First-principles data

Within HSE06, V_In in bixbyite indium oxide (charge 0, spin 1/2, on the In site with 6 O at a mean 2.19 Å, about C2 symmetry, nucleus: In with 6 O at 2.10 to 2.31 Å, 4.47 Å from the atom with the most spin, mean of 2 alike) (remark: the isotropic part lacks core polarization) is found to have a principal ¹¹⁵In hyperfine coupling constant of smallest magnitude of -1.98 MHz, an intermediate-magnitude principal value of the ¹¹⁵In hyperfine tensor of -2.32 MHz and a principal ¹¹⁵In hyperfine coupling constant of largest magnitude of -2.49 MHz. A C atom (in C2H5O2; bonded to H, 2 O and C) of reacted acetic acid (turned into C2H5O2 (with H from the slab, on Si)) on Si(111):H with a single H on every topmost Si atom (adsorbed at a surface density of 0.87 × 10¹⁴ per cm²) was studied in HSE06 ΔSCF on r2SCAN+rVV10 geometries (remark: not checked against measurements; other products may be lower), where its C 1s XPS chemical shift referenced to the C atom bonded to C and 2 O in the free AcOH molecule equals -2.77 eV. Within PBEsol, rutile TiO2 ((101) film strained 25% of the way to the lattice of WO2, space group P1, the ideal rutile cell's axes, single domain at 0 K and fixed strain) (remark: the same calculation in r2SCAN+rVV10 missed its lab check; its symmetry isn't settled; undoped rutile TiO2 comes out much too soft) is found to have an out-of-plane dielectric constant between fields of ±1 MV/cm of 409, an out-of-plane ΔP at 1 MV/cm (stiffer polarity) of 35.90 μC cm⁻² and an out-of-plane energy storage density at 1 MV/cm (stiffer polarity) of 12.57 J/cm³. Within r2SCAN ΔSCF on r2SCAN+rVV10 geometries, a surface Ir atom (bonded to 9 Ir, and to O of the adsorbate; 0.1 Å above the adsorbate-free surface's top heavy atom) beside intact adsorbed acetone on pristine Ir(111) (adsorbed at a surface density of 0.98 × 10¹⁴ per cm²) is found to have an Ir 4f7/2 binding energy (referenced to the Fermi level, calibrated to one measured line) of 60.70 eV, a binding energy offset of the iridium 4f7/2 photoemission peak from the substrate's own peak of -0.11 eV, an initial-state component of the Ir 4f7/2 binding energy shift with respect to the substrate line of -0.15 eV and a core-hole screening contribution to the Ir 4f7/2 BE shift relative to the substrate signal of 0.04 eV. Ir3Si in I4/mcm, no. 140 (r2SCAN-relaxed structure) was studied in HSE06 + Boltzmann transport with a constant relaxation time (remark: the same calculation in r2SCAN missed its lab check on Hall coefficients for a constant mean free path; the mean Hall coefficient's sign depends on the scattering that is assumed), where its ordinary Hall coefficient for B ∥ a and ωcτ ≪ 1 at 295 K (RH < 0 for electrons) equals -0.316 ×10⁻¹⁰ m³/C, its weak-field ordinary Hall constant at 295 K for a c-axis field (positive if hole-like) equals 0.679 ×10⁻¹⁰ m³/C and its ordinary RH at 295 K (low-field limit, directional average, negative if electron-like) equals 0.016 ×10⁻¹⁰ m³/C. Within scalar-relativistic r2SCAN, the Sb–Xe pair (neutral atoms, isolated) (μ < 0 if Xe is δ−, lowest-energy electronic solution found) is found to have a dipole moment with the atoms 0.8 Å apart of -0.82 D, a dipole moment with the atoms 0.9 Å apart of 0.69 D, a dipole moment with the atoms 1 Å apart of 1.48 D, a dipole moment with the atoms 1.1 Å apart of 2.29 D, a dipole moment with the atoms 1.2 Å apart of 2.86 D and a dipole moment with the atoms 1.3 Å apart of 3.22 D. A surface Ru atom (bonded to 6 Al and 4 Ru, and to N of the adsorbate; 0.2 Å above the adsorbate-free surface's top heavy atom) beside reacted SiH(NMe2)3 (split into C6H18N3Si (on Ru) and H (on Ru)) on bare (110) face of RuAl (adsorbed at a surface density of 1.00 × 10¹⁴ per cm²) was studied in r2SCAN+rVV10 (remark: other products may be lower), where its smallest bonded Ru–Al distance equals 2.56 angstrom, its largest bond length d(Ru–Al) equals 2.70 angstrom, its smallest bond length d(Ru–Ru) equals 3.00 angstrom, its longest Ru-Ru bond distance equals 3.12 angstrom and its length of the Ru-N bond to the adsorbed species equals 2.25 angstrom. Within r²SCAN, the asymmetric 78.6° tilt grain boundary about [110], (0 0 1)/(-7 7 2) in bcc Mo is found to have a radius of the largest empty sphere, measured to the nearest nucleus of 2.21 angstrom. K in Im-3m (r2SCAN structure) was studied in PBEsol, where its average carrier speed at the Fermi level equals 7.88 ×10⁵ m/s. Within r2SCAN with semicore states, an O atom (bonded to 1 In and 2 Ga at 1.84 to 2.09 Å) in amorphous oxide with a metal composition of In:Ga:Zn = 1:3:6 (defect-free quenched configuration #2) (remark: such values missed their lab check; a learned potential made the glass) is found to have an electric quadrupole coupling constant C_Q of the O-17 nucleus of 5.00 MHz. Within r2SCAN+rVV10, the reaction [C2H5O]* + Ru(EtCp)2 → EtCp* + [C2H5O]Ru(EtCp) (Ru(EtCp)2 = bis(ethylcyclopentadienyl)ruthenium) at a full inhibitor layer of ethanol (bound by EtOH → C2H5O* + ½ H2; 4.7 per nm²) on bare Cu(111) surface (supercell area of 1.48 nm²) (remark: not checked against measurements) is found to have a reaction energy to the fully separated products, referenced to the separated reactants of 2.24 eV. Within LDA, SrTiO3 with the perovskite structure (coherently strained (110) film, biaxial ε∥ = -1%, C2/m symmetry, referred to pseudocubic axes with b ≥ a) (remark: not checked against measurements) is found to have an a-axis lattice constant of 3.851 angstrom, a b lattice parameter of 3.853 angstrom, a unit cell parameter c of 3.815 angstrom, a V per formula unit of 56.59 Å3, an avg. ∠M–X–M (X = anion linking MX₆ octahedra) of 169.3 ° and a maximum deviation from 90° of the angles between lattice vectors of 1.1 °. Within ωB97M-V/C-PCM//B3LYP-D4, the aqueous cleavage of the Ge-H bond of GeH(GeH3)(OH)-H (a cluster model of germanium) by F⁻ (3 further explicit waters, etchant at 1 mol/L, associative path) (remark: this method missed its lab check; in ωB97M-V/SMD it lies below a neighboring minimum, so is no barrier from that side) is found to have a relative Gibbs energy of the third transition state (hydrogen transfer, 25 °C, separated reactants = 0) of 135.3 kJ/mol. Gd on Si's site in α-quartz SiO2 in P3221 (in the growth that favours it most, with chemical potentials relative to the elements of -8.32 eV for Gd and -6.86 eV for Si) was studied in r2SCAN with HSE06 band edges (remark: not converged with the cell's size; the guest's 4f shell is frozen; not checked against measurements), where its formation energy in the +1 charge state with the Fermi level at the valence band maximum equals 3.26 eV, its formation energy in the -1 charge state with the Fermi level at the valence band maximum equals 6.63 eV and its defect formation enthalpy with the Fermi energy at midgap equals 2.73 eV. An O atom (bonded to 2 In and 1 Ga; 3.41 Å from the defect) at an O vacancy holding one H (charge +1; as H on metal; the missing O was bonded to 3 In; nearest metals In at 2.0 Å, In at 2.5 Å, Zn at 2.8 Å, In at 2.9 Å and In at 3.3 Å) in amorphous In-Ga-Zn oxide (In:Ga:Zn = 4:2:3) was studied in HSE06 on r2SCAN geometries (remark: such values missed their lab check; a learned potential made the glass), where its electric quadrupole coupling constant C_Q of the O-17 nucleus equals 3.52 MHz. the gas-phase dissociation GeMe3(NHtBu)⁺ → GeMe2(NHtBu)⁺ + CH3 was studied in ωB97M-V//ωB97X-D3(BJ) (remark: not checked against measurements), where its reaction energy for dissociation at 0 K equals 1.44 eV. Vacancy-assisted Ag migration in zirconium (Zr) in P63/mmc, no. 194 (substitutional on the Zr site, paired with V_Zr) was studied in optB86b-vdW on r2SCAN geometries (remark: not checked against measurements), where its activation energy for migration within the (001) plane equals 0.81 eV, its upper bound on the migration barrier for three-dimensional diffusion equals 0.89 eV, its highest transition-state energy among the impurity hops, referenced to the ground-state impurity–vacancy complex equals 0.81 eV and its impurity–vacancy binding energy (positive if attractive) equals 0.08 eV. Within ωB97M(2)//PBE0-D3(BJ), the gas-phase reaction GaBr3(OH2) → GaBr3 + H2O (remark: this method missed its lab check) is found to have a DH_298 (bond dissociation enthalpy) of 71.8 kJ/mol. A surface O atom (bonded to 3 Hf, and to Hf of the adsorbate; 3.6 Å below the adsorbate-free surface's top heavy atom; one of 2 alike) beside intact adsorbed Hf(OMe)4 on amorphous HfO2 with 6.7 OH groups/nm² (adsorbed at a surface density of 0.84 × 10¹⁴ per cm²) was studied in r2SCAN ΔSCF on r2SCAN+rVV10 geometries (remark: its lab check passed, but had no case like this; one small patch, and a learned potential made the glass), where its O 1s binding energy (referenced to the vacuum level of the adsorbate-free surface, calibrated to one measured line) equals 534.75 eV, its binding energy offset of the oxygen 1s photoemission peak from the substrate's own peak equals 0.40 eV, its initial-state component of the O 1s binding energy shift with respect to the substrate line equals 0.33 eV and its core-hole screening contribution to the O 1s BE shift relative to the substrate signal equals 0.07 eV. Within vdW-DF2, EtI adsorbed on bare Co(0001) (coverage 1.19 × 10¹⁴ cm⁻², molecular state) (remark: the same calculation in r2SCAN+rVV10 missed its lab check; at best metastable, as a reacted form is lower in r2SCAN+rVV10) is found to have an adsorption energy E_ads (negative = exothermic) of -0.55 eV. a 3-layer stack of WSe2 in AbA BcB CaC stacking (sites lettered from the bottom, anions in capitals, doped by two symmetric gates, carriers at 300 K, atoms held fixed) was studied in LDA (remark: not checked against measurements; rough if the carriers fill a light pocket), where its Fermi-level offset EF − Ev at a p-type sheet carrier concentration of 3×10¹³ cm⁻² equals -72 meV, its Fermi-level offset EF − Ev at a p-type sheet carrier concentration of 1×10¹³ cm⁻² equals -11 meV, its Fermi-level offset EF − Ev at a p-type sheet carrier concentration of 0.3×10¹³ cm⁻² equals 29 meV, its Fermi energy minus conduction-band-edge energy for a 2D electron concentration of 0.3×10¹³ cm⁻² equals -63 meV, its Fermi energy minus conduction-band-edge energy for a 2D electron concentration of 1×10¹³ cm⁻² equals -29 meV and its Fermi energy minus conduction-band-edge energy for a 2D electron concentration of 3×10¹³ cm⁻² equals 7 meV. Within B2GP-PLYP-D3(BJ)//ωB97X-D3(BJ), electron-impact ion-pair formation from gas-phase CFBr2 giving CBr2⁺ and F⁻ (remark: not checked against measurements) is found to have a thermochemical threshold at 0 K of 9.53 eV. the gas-phase dissociative ionization e⁻ + V(OMe)3 → V(OMe)2⁺ + OCH3 + 2 e⁻ was studied in r2SCAN-D4//ωB97X-D3(BJ) (remark: not checked against measurements), where its thermochemical threshold at 0 K equals 10.58 eV. Within RPBE//rev-vdW-DF2, the dissociation of adsorbed cyclo[CH(SiI3)CHCHCHCH] into adsorbed Cp and SiI3 on the Si-terminated C49-TiSi2(021) surface (lattice parameters a < c < b) (remark: not checked against measurements; the surface itself rearranges; an adsorbate has partly split) is found to have a reaction energy for separately adsorbed reactants and products of -0.12 eV.